Within r2SCAN+rVV10, HF-adsorbed β-Ga₂O₃(010) (rearranged, initially clean, 0.7 molecules/nm²) (1.37 nm² slab cell) (remark: a rebuilt layer, which a real surface needn't reach; from a provisional projection) is found to have a mean ICOHP of the intact back bonds to O before the modification (surface Ga bonded to 1 F of the added atoms) of -5.03 eV and a mean ICOHP of the intact back bonds to O after the modification (surface Ga bonded to 1 F of the added atoms) of -5.08 eV.
Within PBE0-D3(BJ)//ωB97X-D3(BJ), the gas-phase abstraction VOCl3 + SiH3 → VOCl2 + SiH3Cl (remark: the same calculation in ωB97M-V missed its lab check on transition metals' reaction enthalpies) is found to have a reaction enthalpy at 298 K of -138.6 kJ/mol.
Si on Ga's site next to a vacancy of Ga in InGaZnO4 (space group P2/m) (Ga and Zn ordered in rows, charge -1, spin 1/2, about C1 symmetry, nucleus: O with 2 Ga at 1.89 to 2.20 Å and 2 Zn at 1.98 to 1.99 Å, 2.55 Å from the atom with the most spin) was studied in DD-PBE0 on HSE06 geometries (remark: this charge is never the stable one; the sign means little, as η is near 1), where its quadrupole coupling eQVzz/h of ¹⁷O equals 3.07 MHz.
Within r2SCAN ΔSCF on r2SCAN+rVV10 geometries, an N atom (in C9H17N2O3Zr; bonded to 2 C and Zr; accepting an H bond from O; one of 2 alike) of the adsorbed product of the step O-Zr(C5H5)(NMe2)2* + O3 → O-Zr(C5H5)(NMe2)(NMeCH2-OOOH)* (earlier: ZrCp(NMe2)3 binds at O-H and loses NMe2 as HNMe2) on hydroxylated α-cristobalite SiO₂(101) (single silanols, 4.9 OH/nm²) (θ = 0.61 nm⁻²) (remark: its lab check passed, but had no case like this; the product may have lower forms) is found to have a core-level N 1s binding energy (from the vacuum level of the adsorbate-free surface, calibrated to one measured line) of 403.70 eV.
Within r2SCAN+rVV10, the etch step (*Si)SiI3 + I(g) → *Si• + SiI4(g) (I• breaking the last Si-Si back bond; once the site has reacted with 2 HI) on Si(100)-(2×1) surface with every surface dimer terminated by one H per atom (1.18 nm² slab cell) (remark: not checked against measurements; its electronic state is in doubt; other bonds change too) is found to have a desorption energy of the gaseous product of 0.45 eV.
Within rev-vdW-DF2, the band of the bend of GeH bonded to three Ge (2 modes per cell) at the reacting site before the step Ge-H* + HfCl4 → Ge-Cl* + HfHCl3 on dimerized Ge(100) slab (2×1 reconstruction, one terminal H per dimer atom) (1.3 nm² per periodic cell) is found to have a harmonic wavenumber (intensity-weighted mean) of 516 cm-1.
Within HSE06, interstitial H in amorphous In-Ga-Zn oxide (In:Ga:Zn = 1:2:1) (171-atom sample no. 5, Fermi level at the conduction band minimum, against ½H2) (remark: a learned potential made the glass; not checked against measurements; includes a lasting rearrangement of the glass) is found to have a formation energy at the most stable site (charge -1, as a hydroxyl beside two trapped electrons) of -0.54 eV.
Within DD-PBE0 on r2SCAN geometries, interstitial K in amorphous Al₂SiO₅ (charge state +1, averaged over cells) (remark: not checked against measurements; a learned potential made the glass; a lower path may be missing) is found to have a barrier to migrate 10 Å from its lowest site of 2.62 eV.
Within rev-vdW-DF2, Al(N(CH3)2)Cp adsorbed on Al/Ni-terminated NiAl(110) is found to have a longest C-C bond length within the adsorbate of 1.45 Å.
Within r2SCAN, Ge (Fd-3m) with P on 1.85% of the Ge sites (8.1×10²⁰ cm⁻³) (periodic array of neutral dopants, at the undoped r2SCAN lattice) (remark: rough, as the carriers share unlike valleys) is found to have a mean linear lattice strain if the cell were freed of 0.062 % and a linear lattice strain per dopant density of 0.77 Å³.
Within CCSD(T)//ωB97X-D3(BJ), electron-impact ion-pair formation from gas-phase BH₂(CO) giving BH(CO)⁺ and H⁻ (remark: not checked against measurements) is found to have a thermochemical threshold energy at 0 K of 12.29 eV.
Within transition-state theory on CCSD(T)//PBE0-D3(BJ), the gas-phase reaction SeH(vinyl) → Se + C2H4 (remark: not checked against measurements; the products need a change of spin) is found to have a log10 of the high-pressure rate constant in s⁻¹ (200 °C) of -6.3, a log10 of the high-pressure rate constant in s⁻¹ (300 °C) of -2.9 and a log10 of the high-pressure rate constant in s⁻¹ (400 °C) of -0.5.